* hexagonal TaHfN₂ in P6̄m2: DFT-PBEsol formation energy -1.60 eV/atom
* orthorhombic Ga₂AlInSb₄ in Pmm2: DFT-PBEsol formation energy -0.10 eV/atom
* trigonal VAsBr in P3m1, 2D slab, 1-layer slab: PBE+D3(BJ) cleavage energy 0.65 J/m2
* PbO, sheet: WC electron affinity 2.03 eV
* orthorhombic W₃HfO₈ in Pmmm: DFT-PBEsol volume 11.4 Å³/atom
* Ga5AlN3P3 in P3m1, O substituting for N (next to 3 Al and 1 Ga), 1 in 9: r2SCAN+rVV10 substitution energy -1.59 eV
* cubic MnCo₂Ti(110) surface in Fm3̄m, 6.0 Å thin film: DFT-r2SCAN (remark: doubtful) density of states within about 0.2 eV of the Fermi level 0.651 states/eV per atom, spin polarisation near the Fermi level -17.16 %, largest spin moment on one atom 3.623 μB
* monoclinic Zn₂CaP₂ in C2/m: DFT-PBEsol (remark: doubtful) mean electronic relative permittivity 11.35, long-wavelength refractive index (mean over directions) 3.368
* Ni2MnIn in Fm-3m, (110) surface, 8.6 Å film: DFT (LDA) work function 4.54 eV
* trigonal Al₂PAs in P3m1, neutral P on the Al site (P_Al) (next to 3 As and 1 P), +1.2% biaxial strain in the (0001) plane, 36-atom supercell: DFT-PBE mean outward shift of the defect site's first shell of neighbours 0.048 Å, largest shift of a host atom 0.066 Å
* stishovite (SiO2) in P42/mnm, (001) surface, 4.0 Å film: DFT-PBEsol electron affinity 5.10 eV [experiment: SiO2 (amorphous): electron affinity 0.9 eV (300 K, approximate)]
* Ta3NbC4 in C2/m, (010) surface, 7.9 Å film: DFT-r2SCAN surface energy 3.42 J/m2
* monoclinic Sb₆STe₈ in C2/m, 2D slab, N = 2 layers: DFT (LDA) calculated band gap 0.44 eV
* FeCoSi4 in R-3m, (11-20) surface, 7.6 Å film: DFT-PBEsol (remark: doubtful) work function 4.90 eV
* hexagonal Re₃N(112̄0) surface in P6̄m2, 8.4 Å thin film: DFT-r2SCAN work function 4.82 eV
* monoclinic InAl₅P₃As₃ in Cm: B3LYP calculated band gap 2.79 eV
* monoclinic InCsTe₃(010) surface in P2₁/c, 19.9 Å thin film: DFT-PBEsol ionization potential 4.28 eV
* monoclinic SnTi₂TaSe₈ in P2/m, neutral interstitial Li atom (Liᵢ), 24-atom host supercell: optB88-vdW density of states within about 0.4 eV of the Fermi level 0.382 states/eV per atom
* HfZrS2Se2 in Cm, sheet, 3 layers: DFT (LDA) (remark: doubtful) electron affinity 5.57 eV
* trigonal SnSi₅(112̄0) surface in P3m1, 4.0 Å film with H-terminated surfaces: HSE06@PBE ionization potential 5.51 eV
* tetragonal Ti₂HfN₃ in I4/mmm, Zr replacing Ti (Zr_Ti), with 10% zirconium: vdW-DF-cx density of states within about 0.4 eV of the Fermi level 0.374 states/eV per atom
* orthorhombic ZnHg₂CdS₄ in Amm2: DFT-PBEsol transverse speed of sound in a polycrystal 1.764 km/s, elastic Debye temperature 206.1 K
* orthorhombic Ga₃In₂Sb₅(100) surface in Imm2, 6.7 Å thin film: WC (remark: doubtful: it includes the strain energy of another functional's geometry) surface energy 0.54 J/m2
* monoclinic ZnCdMg₂Te₄ in Pm, neutral Te on the Mg site (Te_Mg) (site 1 of 2), 32-atom host supercell: DFT-PBEsol calculated widest gap near the Fermi level 0.579 eV, calculated gap between filled and empty levels 0.579 eV